First-principles data

Within DFT-r2SCAN, tetragonal ThMgSn in I4/mmm, No. 139 is found to have a reflectance (450 nm) of 52 %, a reflectance (550 nm) of 52 %, a reflectance (633 nm) of 52 % and a reflectance (650 nm) of 52 %. Within DFT-r2SCAN, hexagonal Sr₂PdAl₃ in P6₃/mmc, No. 194 is found to have a reflectance (450 nm) of 56 %, a reflectance (550 nm) of 50 %, a reflectance (633 nm) of 50 % and a reflectance (650 nm) of 50 %. Within DFT-r2SCAN, tetragonal CaY₂InO in P4/mmm, No. 123 is found to have a reflectance (450 nm) of 47 %, a reflectance (550 nm) of 55 %, a reflectance (633 nm) of 53 % and a reflectance (650 nm) of 53 %. monoclinic ScGaSi in C2/m, No. 12 was studied in DFT-r2SCAN, where its reflectance (450 nm) equals 53 %, its reflectance (550 nm) equals 55 %, its reflectance (633 nm) equals 56 % and its reflectance (650 nm) equals 57 %. Within DFT-r2SCAN, orthorhombic RhUS₃ in Pnma, No. 62 is found to have a reflectance (450 nm) of 36 %, a reflectance (550 nm) of 37 %, a reflectance (633 nm) of 39 % and a reflectance (650 nm) of 40 %. rhombohedral La₆Zn₇ in R3̄m, No. 166 was studied in DFT-r2SCAN, where its reflectance (450 nm) equals 66 %, its reflectance (550 nm) equals 70 %, its reflectance (633 nm) equals 71 % and its reflectance (650 nm) equals 71 %. cubic Ba₆Sr₂RhAu in Fm3̄m, No. 225 was studied in DFT-r2SCAN, where its reflectance (450 nm) equals 44 %, its reflectance (550 nm) equals 48 %, its reflectance (633 nm) equals 56 % and its reflectance (650 nm) equals 57 %. trigonal LaMg₂Bi₂ in P3̄m1, No. 164 was studied in r2SCAN+rVV10, where its reflectance (450 nm) equals 41 %, its reflectance (550 nm) equals 43 %, its reflectance (633 nm) equals 40 % and its reflectance (650 nm) equals 38 %. Within DFT-r2SCAN, tetragonal ZrCo₂B₂ in I4/mmm, No. 139 is found to have a reflectance (450 nm) of 46 %, a reflectance (550 nm) of 56 %, a reflectance (633 nm) of 61 % and a reflectance (650 nm) of 61 %. TaV in Cmcm was studied in DFT-r2SCAN, where its reflectance (450 nm) equals 62 %, its reflectance (550 nm) equals 64 %, its reflectance (633 nm) equals 62 % and its reflectance (650 nm) equals 61 %. Within DFT-r2SCAN, hexagonal Ba₅Ga₂Al₃Ge in P6̄m2, No. 187 is found to have a reflectance (450 nm) of 47 %, a reflectance (550 nm) of 52 %, a reflectance (633 nm) of 51 % and a reflectance (650 nm) of 52 %. Ca2Pt4Ge3Sb in P-4m2 was studied in DFT-r2SCAN, where its reflectance (450 nm) equals 46 %, its reflectance (550 nm) equals 52 %, its reflectance (633 nm) equals 64 % and its reflectance (650 nm) equals 66 %. La6RhPt5 in C2/m was studied in DFT-r2SCAN, where its reflectance (450 nm) equals 39 %, its reflectance (550 nm) equals 53 %, its reflectance (633 nm) equals 69 % and its reflectance (650 nm) equals 68 %. orthorhombic RaInP in Pnma, No. 62 was studied in r2SCAN+rVV10, where its reflectance (450 nm) equals 41 %, its reflectance (550 nm) equals 41 %, its reflectance (633 nm) equals 39 % and its reflectance (650 nm) equals 39 %. Within DFT-r2SCAN, orthorhombic ZrTa₂P in Cmcm, No. 63 is found to have a reflectance (450 nm) of 49 %, a reflectance (550 nm) of 50 %, a reflectance (633 nm) of 54 % and a reflectance (650 nm) of 54 %. La2RhBi4 in P-4m2 was studied in r2SCAN+rVV10, where its reflectance (450 nm) equals 37 %, its reflectance (550 nm) equals 40 %, its reflectance (633 nm) equals 59 % and its reflectance (650 nm) equals 61 %. Within DFT-r2SCAN, Hf4RuCu in P4/mmm is found to have a reflectance (450 nm) of 51 %, a reflectance (550 nm) of 49 %, a reflectance (633 nm) of 53 % and a reflectance (650 nm) of 54 %. Within DFT-r2SCAN, monoclinic Ba₆ON₂F₃ in C2/m, No. 12 is found to have a reflectance (450 nm) of 15 %, a reflectance (550 nm) of 12 %, a reflectance (633 nm) of 10 % and a reflectance (650 nm) of 9 %. monoclinic CoAsTe in P2₁/c, No. 14 was studied in DFT-r2SCAN, where its reflectance (450 nm) equals 54 %, its reflectance (550 nm) equals 53 %, its reflectance (633 nm) equals 51 % and its reflectance (650 nm) equals 51 %. Within r2SCAN+rVV10, monoclinic NiV₂S₆ in C2/m, No. 12 is found to have a reflectance (450 nm) of 39 %, a reflectance (550 nm) of 39 %, a reflectance (633 nm) of 40 % and a reflectance (650 nm) of 40 %. Within DFT-r2SCAN, orthorhombic CaLa₃Mg₄ in Pmmm, No. 47 is found to have a reflectance (450 nm) of 54 %, a reflectance (550 nm) of 58 %, a reflectance (633 nm) of 60 % and a reflectance (650 nm) of 61 %. ScHfZnAl in P4mm was studied in DFT-r2SCAN, where its reflectance (450 nm) equals 57 %, its reflectance (550 nm) equals 57 %, its reflectance (633 nm) equals 57 % and its reflectance (650 nm) equals 58 %. Sc3Rh4Sb in R-3m was studied in DFT-r2SCAN, where its reflectance (450 nm) equals 36 %, its reflectance (550 nm) equals 45 %, its reflectance (633 nm) equals 43 % and its reflectance (650 nm) equals 42 %. Within DFT-r2SCAN, hexagonal Hf₄C₂PS in P6̄m2, No. 187 is found to have a reflectance (450 nm) of 38 %, a reflectance (550 nm) of 42 %, a reflectance (633 nm) of 52 % and a reflectance (650 nm) of 53 %.